Calculated properties

Q: What does r²SCAN give for an O atom (neighbours Ga at 1.87 Å (which has 4 O), In at 2.13 Å (5 O), Zn at 2.15 Å (5 O), In at 2.55 Å (6 O); 3.91 Å from the defect) at interstitial H (charge -1; as H on metal; nearest metals Zn at 1.6 Å, Zn at 1.8 Å, Ga at 3.0 Å, Zn at 3.4 Å and Zn at 3.4 Å) in InGaZnO4 (amorphous, quench rate = 3 K/ps) (remark: such values missed their lab check; a learned potential made the glass; usually not the lowest form at this charge; includes a lasting rearrangement of the glass)?
A: The NQCC C_Q for ¹⁷O is -2.85 MHz and the electric field gradient asymmetry parameter is 0.51.